Calculated properties

Calculations on Ge₂CO₂ (I4̄m2, tetragonal) with PBE+D3(BJ) yield an energy of formation of -0.68 eV/atom. With PBE+D3(BJ), we obtain for corundum-type indium oxide (R3̄c, rhombohedral) (remark: doubtful: it includes the strain energy of another functional's geometry) an energy of formation of -1.58 eV/atom. As measured, it has a formation enthalpy of -925.92 kJ/mol (α, 298 K). Calculations on InAlO₃ (P6₃/mmc, hexagonal) with LDA (remark: doubtful: it includes the strain energy of another functional's geometry) yield an energy of formation of -2.56 eV/atom. With r2SCAN+D3(BJ), we obtain for CuInTe2 (P-4m2) (remark: doubtful: it includes the strain energy of another functional's geometry) an energy of formation of -0.18 eV/atom. As measured, CuInTe2 (I-42d) has a formation enthalpy of -107.1 kJ/mol. Calculations on ordered Hf₀.₇₅Zr₀.₂₅N (Imm2, orthorhombic) with r2SCAN (remark: doubtful: it includes the strain energy of another functional's geometry) yield an energy of formation of -1.87 eV/atom. Calculations on ordered Hg₀.₂₅Zn₀.₇₅Se (Cm, monoclinic) with r2SCAN yield an energy of formation of -0.67 eV/atom. With rev-vdW-DF2, we obtain for PtSSe (P2₁/m, monoclinic) an energy of formation of -0.42 eV/atom. Calculations on Sn₂SiGeO₈ (Immm, orthorhombic) with PBE yield an energy of formation of -1.63 eV/atom. Calculations on LiCa₃MgB₃N₆ (R3̄m, rhombohedral) with PBEsol yield an energy of formation of -1.11 eV/atom. Calculations on hexagonal LaH₃O₃ (P6₃/m, hexagonal) with LDA yield an energy of formation of -2.23 eV/atom. In experiments on LaH3O3 (P63/m), the formation enthalpy is -1410 kJ/mol (298.15 K). Calculations on MnNiZn₂ (P4/mmm, tetragonal) with PET-OMat-S (machine-learned potential) yield an energy of formation of -0.11 eV/atom. Calculations on Ag₃PS₄ (silver thiophosphate) (Pmn2₁, orthorhombic) with r2SCAN (remark: doubtful: it includes the strain energy of another functional's geometry) yield an energy of formation of -0.27 eV/atom. Calculations on a sheet of ZrPtS₂Se₂ (Pm, monoclinic) (1 layer) with MS2 (remark: doubtful: it includes the strain energy of another functional's geometry) yield an energy of formation of -0.90 eV/atom. Calculations on Na₄SeSO₈ (F222, orthorhombic) with LDA yield an energy of formation of -1.76 eV/atom. Calculations on Ge₂BiSbTe₅ (Cm, monoclinic) with PET-OMat-S (machine-learned potential) yield an energy of formation of -0.10 eV/atom. Calculations on ordered SnS₁.₅Te₀.₅ (R3̄m, rhombohedral) with PBEsol yield an energy of formation of -0.33 eV/atom. With r2SCAN, we obtain for LaSiGeTaO₈ (I4̄m2, tetragonal) (remark: doubtful: it includes the strain energy of another functional's geometry) an energy of formation of -2.80 eV/atom. With PBE, we obtain for Ir₂ZnSi₂ (P3̄m1, trigonal) an energy of formation of -0.43 eV/atom. With PW91, we obtain for ordered Si₀.₂₅Ge₀.₇₅ (Cm, monoclinic) (remark: doubtful: it includes the strain energy of another functional's geometry) an energy of formation of 0.10 eV/atom. With LDA, we obtain for ordered FeS₀.₅Se₀.₅ (P4mm, tetragonal) (remark: doubtful: it includes the strain energy of another functional's geometry) an energy of formation of -0.47 eV/atom. With PBEsol, we obtain for Cs₅Sr₂Sb₃ (I4/mmm, tetragonal) an energy of formation of -0.75 eV/atom. Calculations on Li₂AgAl (F4̄3m, cubic) with PBEsol yield an energy of formation of -0.25 eV/atom. Calculations on a sheet of GeBi₂S₂Te₂ (R3m, rhombohedral) (1 layer) with r2SCAN+rVV10 (remark: doubtful: it includes the strain energy of another functional's geometry) yield an energy of formation of -0.25 eV/atom. Calculations on Pd₃Au₂CuSn₆ (P3̄m1, trigonal) with SevenNet-0 (machine-learned potential) yield an energy of formation of -0.35 eV/atom. With r2SCAN, we obtain for ordered CdS₀.₈Se₀.₂ (Imm2, orthorhombic) an energy of formation of -0.78 eV/atom. Calculations on MnSi₂ (manganese disilicide) (I4/mcm, tetragonal) with PBE yield an energy of formation of -0.25 eV/atom. With PBEsol, we obtain for BaPbSr2Sn4O12 (P4/mmm) an energy of formation of -2.10 eV/atom. With PBE, we obtain for PbSrNb₂O₆ (I4̄2m, tetragonal) an energy of formation of -2.40 eV/atom. Calculations on ordered Mg₀.₂₅Hg₀.₇₅Te (P4̄3m, cubic) with PBEsol yield an energy of formation of -0.32 eV/atom. Calculations on pentlandite FeCo₈S₈ with PET-OMat-S (machine-learned potential) yield an energy of formation of -0.44 eV/atom. With WC, we obtain for Mn2V2O7 (C2/m) (remark: doubtful: it includes the strain energy of another functional's geometry) an energy of formation of -2.29 eV/atom. Calculations on Ta₃Co₈Al (C2/m, monoclinic) with PBE yield an energy of formation of -0.30 eV/atom.